When Cs12Cu5V6O24 (P-1, no. 2) is calculated with r²SCAN+U, the bulk modulus is 23 GPa.
We ran r2SCAN meta-GGA on VBe2C2 (P-3m1, no. 164) and found that its bulk modulus is 239 GPa.
We ran r2SCAN meta-GGA on La3Ge6N11 (P4bm, no. 100) and found that its bulk modulus is 112 GPa.
When CaAgI3 (C2/m, no. 12) is calculated with r2SCAN meta-GGA, the bulk modulus is 8 GPa.
When Gd2Cu2O5 (Pbam, no. 55) is calculated with r2SCAN meta-GGA, the bulk modulus is 146 GPa.
When In2Sb3O10 (P-421m, no. 113) is calculated with DFT (PBEsol), the bulk modulus is 176 GPa.
When W2ReO8F (C2/m, no. 12) is calculated with DFT (PBEsol), the bulk modulus is 229 GPa.
We ran r²SCAN+rVV10 on Sr3PdH4O (P4/mmm, no. 123) and found that its bulk modulus is 63 GPa.
We ran r2SCAN meta-GGA on SrCa3Ga4Si4 (P-6m2, no. 187) and found that its bulk modulus is 62 GPa.
When PaMn2 (I4/mmm, no. 139) is calculated with r2SCAN meta-GGA, the bulk modulus is 79 GPa.
When Li2C2O4 (P21/c, no. 14) is calculated with r2SCAN meta-GGA, the bulk modulus is 52 GPa.
We ran r2SCAN meta-GGA on Mg2MnTi3O8 (P213, no. 198) and found that its bulk modulus is 169 GPa.
When Cs2GeCl4 (Cmcm, no. 63) is calculated with r²SCAN+rVV10, the bulk modulus is 17 GPa.
We ran r²SCAN+rVV10 on LiGe3N4 (Aea2) and found that its bulk modulus is 132 GPa.
We ran r2SCAN meta-GGA on Sc2SiS (Cmcm) and found that its bulk modulus is 104 GPa.
When B2S3 (Imm2, no. 44) is calculated with r2SCAN meta-GGA, the bulk modulus is 85 GPa.
When CaMgScN2 (P3m1, no. 156) is calculated with r2SCAN meta-GGA, the bulk modulus is 71 GPa.
When ScGe3 (Pm-3m) is calculated with r2SCAN meta-GGA, the bulk modulus is 85 GPa.
We ran r2SCAN meta-GGA on ScZr2Pd (Cmcm, no. 63) and found that its bulk modulus is 96 GPa.
When In4S5 (R-3m, no. 166) is calculated with r2SCAN meta-GGA, the bulk modulus is 35 GPa.
When CsRbLa2Si2O8 (P21, no. 4) is calculated with r2SCAN meta-GGA, the bulk modulus is 71 GPa.
We ran r2SCAN meta-GGA on GdYO2Se (P3m1, no. 156) and found that its bulk modulus is 115 GPa.
When InSbO4 (P21/c, no. 14) is calculated with r2SCAN meta-GGA, the bulk modulus is 190 GPa.
When CdZnTeI2 (Imm2, no. 44) is calculated with r2SCAN meta-GGA, the bulk modulus is 12 GPa.
We ran r²SCAN+rVV10 on K8Pr6Se3S12 (P2, no. 3) and found that its bulk modulus is 39 GPa.
We ran r2SCAN meta-GGA on LiSi11B6 (Pmna, no. 53) and found that its bulk modulus is 106 GPa.
We ran r2SCAN meta-GGA on Co4GaAl3 (Im-3m, no. 229) and found that its bulk modulus is 177 GPa.
When ScZr2 (Immm, no. 71) is calculated with r2SCAN meta-GGA, the bulk modulus is 74 GPa.
When TiNb4WSn2 (P-4m2) is calculated with r2SCAN meta-GGA, the bulk modulus is 174 GPa.
We ran r2SCAN meta-GGA on LaNb3O6 (P6322, no. 182) and found that its bulk modulus is 164 GPa.
When SrCuZn2 (Cmcm, no. 63) is calculated with r2SCAN meta-GGA, the bulk modulus is 49 GPa.
When Sr7Y2O10 (R-3m, no. 166) is calculated with r²SCAN+rVV10, the bulk modulus is 109 GPa.